With r2SCAN, we obtain for Fe1 Ga5 Sc1 (P4/mmm, No. 123) a total magnetic moment per atom of 0.00 μB per atom.